Computed values

Q: What does PW91 give for rutile RuO2?
A: The density of states N(E) averaged over approximately E_F ± 0.2 eV is 0.586 states/eV per atom.

Task: estimate the MS2 result for VSe [P63/mmc] (remark: not the ground state).
Answer: density of states N(E) averaged over approximately E_F ± 0.2 eV 0.311 states/eV per atom, Fermi velocity averaged over the Fermi surface 4.250 10⁵ m/s, degree of spin polarisation around E_F -6.49 % and largest atomic spin magnetic moment 2.418 μ_B

Q: What does DFT-PBE give for a 2D sheet of ReWS4 (ΔL/L_0 = +2% along the in-plane direction orthogonal to a shortest lattice vector, other dimensions clamped)?
A: The density of states N(E) averaged over approximately E_F ± 0.2 eV is 0.444 states/eV per atom.

Task: estimate the DFT-r2SCAN result for NiCo2Si6 [I4/mmm, No. 139] (uniaxial strain ∥ [110]: -1%).
Answer: density of states N(E) averaged over approximately E_F ± 0.2 eV 0.237 states/eV per atom

Q: What does DFT-r2SCAN give for In4P2NSb [R3m, No. 160]?
A: The density of states N(E) averaged over approximately E_F ± 0.2 eV is 0.107 states/eV per atom.

Task: estimate the LAK result for GeTaCSn [Pmm2, No. 25].
Answer: density of states N(E) averaged over approximately E_F ± 0.2 eV 0.506 states/eV per atom and Fermi velocity averaged over the Fermi surface 5.144 10⁵ m/s

Task: estimate the revPBE result for 1T-TiTe2.
Answer: density of states N(E) averaged over approximately E_F ± 0.2 eV 0.468 states/eV per atom and Fermi velocity averaged over the Fermi surface 4.594 10⁵ m/s

Task: estimate the vdW-DF-cx result for Pd3Co5 [C2/m, No. 12].
Answer: density of states N(E) averaged over approximately E_F ± 0.2 eV 1.019 states/eV per atom, degree of spin polarisation around E_F -73.82 % and largest atomic spin magnetic moment 1.817 μ_B

Q: What does LDA (VWN) give for NbHfO4 [R-3m, No. 166]?
A: The density of states N(E) averaged over approximately E_F ± 0.2 eV is 0.986 states/eV per atom.

Task: estimate the DFT-PBE result for a sheet of Mg3CuCl8 (+1.6% biaxial strain in its plane).
Answer: density of states N(E) averaged over approximately E_F ± 0.2 eV 0.367 states/eV per atom, degree of spin polarisation around E_F -98.32 %, largest atomic spin magnetic moment 0.526 μ_B, energy relative to the unstrained structure 2.343 meV atom⁻¹ and average in-plane stress σ_2D (+ tensile, − compressive) 0.719 N/m

Task: estimate the DFT-PBE result for CuW [R-3m, No. 166].
Answer: density of states N(E) averaged over approximately E_F ± 0.2 eV 0.628 states/eV per atom and Fermi velocity averaged over the Fermi surface 5.753 10⁵ m/s

Task: estimate the DFT-PBE result for GeTiSe4 [Cmmm, No. 65].
Answer: density of states N(E) averaged over approximately E_F ± 0.2 eV 0.425 states/eV per atom